Within harmonic transition-state theory on rev-vdW-DF2, HCOOH* → CHOH* + O* on Ru(0001) precovered with 2.9 PF3/nm² (in-plane cell area 1.02 nm²) (remark: this method missed its lab check on clean surfaces' barriers) is found to have a decadic logarithm of the forward rate coefficient in s⁻¹ at 200 °C of 4.1, a decadic logarithm of the forward rate coefficient in s⁻¹ at 300 °C of 5.5 and a decadic logarithm of the forward rate coefficient in s⁻¹ at 400 °C of 6.5.
Within harmonic transition-state theory on optB88-vdW//rev-vdW-DF2, the reaction HCOOH* → HCOO* + H* on Ir(211) precovered with 1.6 (Cp) per nm² (1.82 nm² cell) (remark: the same calculation in rev-vdW-DF2 missed its lab check on clean surfaces' barriers) is found to have a decadic logarithm of the forward rate coefficient in s⁻¹ at 200 °C of 12.9, a decadic logarithm of the forward rate coefficient in s⁻¹ at 300 °C of 13.0, a decadic logarithm of the forward rate coefficient in s⁻¹ at 400 °C of 13.0 and a lg(k_rev/s⁻¹) at 300 °C, site-normalised, unit coverages of 2.2.
Within harmonic transition-state theory on optB88-vdW//rev-vdW-DF2, the reaction Rh(acac)(cod)* → Rh(CH3C(O)CHC(CH2)O)(cod)* + H* on Rh(111) precovered with 4.5 C2H5 per nm² (1.57 nm² cell, acac: acetylacetonate, cod: 1,5-cyclooctadiene) (remark: the same calculation in rev-vdW-DF2 missed its lab check on clean surfaces' barriers; may be too fast, as any rise to the separated fragments isn't counted) is found to have a decadic logarithm of the forward rate coefficient in s⁻¹ at 200 °C of 1.8, a decadic logarithm of the forward rate coefficient in s⁻¹ at 300 °C of 3.7, a decadic logarithm of the forward rate coefficient in s⁻¹ at 400 °C of 5.0 and a log10 of the reactive sticking probability at 300 °C, assuming no blocking by the layer of -5.5.
the reaction CCHCHCO* → CCHCHC* + O* on Pt(111) was studied in harmonic transition-state theory on optB88-vdW//rev-vdW-DF2 (remark: the same calculation in rev-vdW-DF2 missed its lab check on barriers), where its decadic logarithm of the forward rate coefficient in s⁻¹ at 200 °C equals -14.0, its decadic logarithm of the forward rate coefficient in s⁻¹ at 300 °C equals -9.4, its decadic logarithm of the forward rate coefficient in s⁻¹ at 400 °C equals -6.2 and its lg(k_rev/s⁻¹) at 300 °C, site-normalised, unit coverages equals 0.5.
the splitting of surface-bound N2H4 into 2 surface-bound NH2 fragments on molybdenum(321) with a pre-existing chlorine coverage of 7.2 atoms per nm² (in-plane cell area 1.11 nm²) was studied in harmonic transition-state theory on rev-vdW-DF2 (remark: this method missed its lab check on clean surfaces' barriers), where its decadic logarithm of the forward rate coefficient in s⁻¹ at 200 °C equals 8.5, its decadic logarithm of the forward rate coefficient in s⁻¹ at 300 °C equals 9.4, its decadic logarithm of the forward rate coefficient in s⁻¹ at 400 °C equals 10.0 and its lg(k_rev/s⁻¹) at 300 °C, site-normalised, unit coverages equals -14.8.
the reaction Al(acac)Cl2* → Al(acac)Cl* + Cl* on Al-terminated NiAl(100) (acac: acetylacetonate) was studied in harmonic transition-state theory on RPBE//rev-vdW-DF2 (remark: an adsorbate has partly split), where its decadic logarithm of the forward rate coefficient in s⁻¹ at 200 °C equals 11.9, its decadic logarithm of the forward rate coefficient in s⁻¹ at 300 °C equals 12.0 and its decadic logarithm of the forward rate coefficient in s⁻¹ at 400 °C equals 12.0.
Within harmonic transition-state theory on optB88-vdW//rev-vdW-DF2, the reaction CHCHCCC* → CHCHC* + C2* on Al/Cu-terminated η2-CuAl(001) (axes b < c < a) (remark: the same calculation in rev-vdW-DF2 missed its lab check on barriers; the surface itself rearranges) is found to have a decadic logarithm of the forward rate coefficient in s⁻¹ at 200 °C of -2.2, a decadic logarithm of the forward rate coefficient in s⁻¹ at 300 °C of 0.5, a decadic logarithm of the forward rate coefficient in s⁻¹ at 400 °C of 2.3 and a lg(k_rev/s⁻¹) at 300 °C, site-normalised, unit coverages of 7.9.
Within harmonic transition-state theory on r2SCAN+rVV10//rev-vdW-DF2, Al(C2H5)2(acac)* → Al(C2H5)2* + acac* on RuAl(110) (Al/Ru termination) (acac: acetylacetonate) (remark: the same calculation in rev-vdW-DF2 missed its lab check on barriers; the slab's lower magnetic state isn't used) is found to have a decadic logarithm of the forward rate coefficient in s⁻¹ at 200 °C of 6.9, a decadic logarithm of the forward rate coefficient in s⁻¹ at 300 °C of 8.1, a decadic logarithm of the forward rate coefficient in s⁻¹ at 400 °C of 8.9, a lg(k_rev/s⁻¹) at 300 °C, site-normalised, unit coverages of 11.8 and a log₁₀ of the surface reaction probability per collision from the gas phase at 300 °C of 0.0.
Within harmonic transition-state theory on RPBE//rev-vdW-DF2, the reaction Hf(NH2)CpCl* → Hf(NH2)Cl* + (Cp)* on Hf/N-terminated HfN(100) (remark: a much lower path may exist) is found to have a decadic logarithm of the forward rate coefficient in s⁻¹ at 200 °C of -1.8, a decadic logarithm of the forward rate coefficient in s⁻¹ at 300 °C of 0.8, a decadic logarithm of the forward rate coefficient in s⁻¹ at 400 °C of 2.6 and a lg(k_rev/s⁻¹) at 300 °C, site-normalised, unit coverages of 5.0.